Calculated properties

| crystal | system | functional | remark | result |
|---|---|---|---|---|
| a-Ga-Zn-O (cation ratio Ga:Zn = 1:1) | Zn atom (bonded to 4 O at 1.90 to 2.01 Å), defect-free, melt-quenched sample 7 | r2SCAN with semicore states | such values missed their lab check; a learned potential made the glass | quadrupole coupling C_Q of ⁶⁷Zn 21.7 MHz |
| amorphous In-Ga-Zn oxide (In:Ga:Zn = 2:1:3) | Zn atom (bonded to 4 O; 3.97 Å from the defect) at an O vacancy holding two H (charge 0; as two H on metals; the missing O was bonded to 3 In and 1 Zn; nearest metals In at 2.0 Å, In at 2.1 Å, Zn at 2.5 Å, In at 2.6 Å and Zn at 3.2 Å) | r²SCAN | such values missed their lab check; a learned potential made the glass | quadrupole coupling C_Q of ⁶⁷Zn -26.0 MHz; field-gradient asymmetry η 0.77 |
| a-InGaZnO$_{4}$ | Zn atom (neighbours O at 1.99, 2.03, 2.06 and 2.08 Å; H at 1.73 Å; nearest metal In at 2.93 Å; 1.73 Å from the defect) at an O vacancy with one H 2.7 Å away (charge -1; as H on metal; the missing O was bonded to 1 In and 2 Zn; the metals nearest to the vacant site are Zn at 1.2 Å, Zn at 1.8 Å, In at 2.3 Å, Ga at 2.9 Å and Ga at 2.9 Å) | LAK on r2SCAN geometries | such values missed their lab check; a learned potential made the glass; metals trap two of the electrons, and in HSE06 such forms are almost never as stable as charge +1 | quadrupole coupling C_Q of ⁶⁷Zn 20.1 MHz; field-gradient asymmetry η 0.59 |
| amorphous In-Zn oxide (In:Zn = 1:5) | Zn atom (bonded to 3 O; to 4 O without the defect; 3.40 Å from the defect) at an O vacancy with one H 2.2 Å away (charge -1; as H on metal; the missing O was bonded to 4 Zn; the metals nearest to the vacant site are Zn at 1.6 Å, Zn at 1.6 Å, Zn at 1.9 Å, Zn at 2.3 Å and Zn at 3.4 Å) | r²SCAN | such values missed their lab check; a learned potential made the glass; it may ionize in a larger cell; metals trap two of the electrons, and in HSE06 such forms are almost never as stable as charge +1 | quadrupole coupling C_Q of ⁶⁷Zn 54.8 MHz; field-gradient asymmetry η 0.26 |
| amorphous InGaZnO_x (In/Ga/Zn molar ratio 2/3/1) | Zn atom (bonded to 3 O; to 4 O without the defect; 2.85 Å from the defect) at an O vacancy holding one H (charge +1; as H on metal; the missing O was bonded to 2 Ga and 1 Zn; nearest metals Ga at 1.7 Å, Zn at 2.2 Å, Ga at 2.2 Å, Zn at 2.8 Å and Ga at 3.2 Å) | LAK on r2SCAN geometries | such values missed their lab check; a learned potential made the glass; includes a lasting rearrangement of the glass | quadrupole coupling C_Q of ⁶⁷Zn 45.6 MHz |
| amorphous In-Ga-Zn oxide (In:Ga:Zn = 4:2:3) | Zn atom (bonded to 4 O; 2.43 Å from the defect) at interstitial H (charge -1; as a hydroxyl; nearest metals Zn at 2.4 Å, In at 2.7 Å, In at 2.8 Å, In at 2.8 Å and Ga at 3.4 Å) | LAK on r2SCAN geometries | such values missed their lab check; a learned potential made the glass; it may ionize in a larger cell; metals trap two of the electrons, and in HSE06 such forms are almost never as stable as charge +1; includes a lasting rearrangement of the glass | quadrupole coupling C_Q of ⁶⁷Zn 24.0 MHz |
| amorphous InGaZnO_x (In/Ga/Zn molar ratio 1/3/6) | Zn atom (bonded to 4 O; 3.61 Å from the defect) at an O vacancy holding one H (charge -1; as H on metal; the missing O was bonded to 1 Ga and 3 Zn; nearest metals Ga at 1.8 Å, Zn at 2.0 Å, Zn at 2.0 Å, Zn at 2.6 Å and In at 3.3 Å) | HSE06 on r2SCAN geometries | such values missed their lab check; a learned potential made the glass; it may ionize in a larger cell; metals trap two of the electrons, and in HSE06 such forms are almost never as stable as charge +1 | quadrupole coupling C_Q of ⁶⁷Zn 22.8 MHz |
| a-In-Zn-O (cation ratio In:Zn = 1:2) | Zn atom (bonded to 5 O; 3.87 Å from the defect) at an O vacancy holding one H (charge +1; as H on metal; the missing O was bonded to 4 Zn; nearest metals Zn at 1.8 Å, Zn at 1.8 Å, Zn at 2.0 Å, Zn at 2.4 Å and Zn at 3.1 Å) | HSE06 on r2SCAN geometries | such values missed their lab check; a learned potential made the glass | quadrupole coupling C_Q of ⁶⁷Zn -12.2 MHz |
| a-Ga-Zn-O (cation ratio Ga:Zn = 1:5) | Zn atom (bonded to 4 O; 3.98 Å from the defect) at an O vacancy holding two H (charge 0; as two H on metals; the missing O was bonded to 4 Zn; nearest metals Zn at 2.0 Å, Zn at 2.1 Å, Zn at 2.4 Å, Zn at 2.8 Å and Zn at 2.9 Å) | r²SCAN | such values missed their lab check; a learned potential made the glass; includes a lasting rearrangement of the glass | quadrupole coupling C_Q of ⁶⁷Zn -17.8 MHz; field-gradient asymmetry η 0.89 |
| amorphous InGaZnO_x (In/Ga/Zn molar ratio 5/1/6) | Zn atom (bonded to 4 O; 3.21 Å from the defect) at interstitial H (charge -1; as a hydroxyl; nearest metals Zn at 2.6 Å, In at 2.7 Å, Ga at 2.8 Å, Zn at 2.8 Å and In at 2.8 Å) | LAK on r2SCAN geometries | such values missed their lab check; a learned potential made the glass; it may ionize in a larger cell; metals trap two of the electrons, and in HSE06 such forms are almost never as stable as charge +1 | quadrupole coupling C_Q of ⁶⁷Zn 25.1 MHz |
| a-In-Zn-O (cation ratio In:Zn = 2:1) | Zn atom (bonded to 4 O; to 5 O without the defect; 3.68 Å from the defect) at an O vacancy (charge +2; the missing O was bonded to 3 In and 1 Zn; nearest metals Zn at 2.1 Å, In at 2.4 Å, In at 2.5 Å, In at 3.0 Å and Zn at 3.7 Å) | LAK on r2SCAN geometries | such values missed their lab check; a learned potential made the glass; includes a lasting rearrangement of the glass | quadrupole coupling C_Q of ⁶⁷Zn -13.9 MHz |
| a-In-Zn-O (cation ratio In:Zn = 1:1) | Zn atom (bonded to 4 O; 3.57 Å from the defect) at an O vacancy with one H 3.6 Å away (charge -1; as H on metal; the missing O was bonded to 1 In and 3 Zn; the metals nearest to the vacant site are In at 2.0 Å, Zn at 2.1 Å, In at 2.4 Å, In at 2.6 Å and Zn at 3.1 Å) | HSE06 on r2SCAN geometries | such values missed their lab check; a learned potential made the glass; it may ionize in a larger cell; metals trap two of the electrons, and in HSE06 such forms are almost never as stable as charge +1 | quadrupole coupling C_Q of ⁶⁷Zn -18.8 MHz |